{"compound": "α-quartz SiO2(0001) with a geminal silanol density of 9.7 nm⁻²", "system": "band of the symmetric Si-C stretch of CH3 bonded to Si (mixed with the symmetric Si-O stretch of O bonded to two Si; one mode per cell) at the reacting site after the step O-H* + SiMe3(NMe2) → O-SiMe3* + HNMe2, cell covering 1.4 square nanometres", "method": "rev-vdW-DF2", "remark": "such values missed their lab check in r2SCAN+rVV10; the product may have lower forms; less sure, as it couples to atoms that were held", "harmonic wavenumber [cm-1]": 580}